| Crystal | Symmetry | System | Method | Remark | Result |
|---|---|---|---|---|---|
| Ag2Ca | Imma | (001) biaxial strain, ε = -1% | GGA-PBEsol | doubtful: the k-mesh, or the interpolation on it, may be too coarse | DOS within ~0.2 eV of E_F 0.366 states/eV per atom |
| BaGa6Pd | P4/mmm | (001) biaxial strain, ε = -1% | r2SCAN meta-GGA | doubtful | DOS within ~0.2 eV of E_F 0.310 states/eV per atom |
| CInW2 | P63/mmc | - | MS-PBEl | - | DOS within ~0.2 eV of E_F 0.636 states/eV per atom |
| CoMnPtV | Pmmm | - | GGA-PBEsol | doubtful | DOS within ~0.2 eV of E_F 0.707 states/eV per atom; average v_F 3.695 10⁵ m/s; DOS spin polarization near E_F -5.68 %; largest local magnetic moment (spin contribution) 1.998 μB; E_MAE (easy axis > 0) -0.188 meV atom⁻¹; MAE per unit volume (positive for easy-axis anisotropy) -2.487 MJ/m³ |
| CeMgP2Pt2 | P-3m1 | - | N12 | doubtful: it relaxed to a cell whose proportions differ from the given one's by over 8% | DOS within ~0.2 eV of E_F 2.566 states/eV per atom |
| RuNi4Si5 | Cmmm | - | vdW-DF2 | - | DOS within ~0.2 eV of E_F 0.344 states/eV per atom |
| La4Co2ZnCd2 | Pm | -3% biaxial strain in the (001) plane | WC | - | DOS within ~0.2 eV of E_F 0.877 states/eV per atom |
| Ba2Bi5Sn | I4mm | - | GAM | - | DOS within ~0.2 eV of E_F 0.467 states/eV per atom |
| As2Ba2OPb2 | I4/mmm | - | r²SCAN+rVV10 | - | DOS within ~0.2 eV of E_F 0.109 states/eV per atom |
| Cr2N3Ti2 | I4/mmm | strained +4.5% in shear between [110] and [001] | GGA-PBEsol | - | DOS within ~0.2 eV of E_F 0.585 states/eV per atom; ΔE vs. the undeformed cell 8.251 meV atom⁻¹; shear stress 6.229 GPa |
| CuNi4Pt3 | I4/mmm | at 10 gigapascals | HISS | - | DOS within ~0.2 eV of E_F 0.330 states/eV per atom; DOS spin polarization near E_F -33.02 %; largest local magnetic moment (spin contribution) 0.950 μB |
| Ga4Ir2Mn | R-3m | - | HSE12s | - | DOS within ~0.2 eV of E_F 0.246 states/eV per atom; DOS spin polarization near E_F -23.95 %; largest local magnetic moment (spin contribution) 4.305 μB |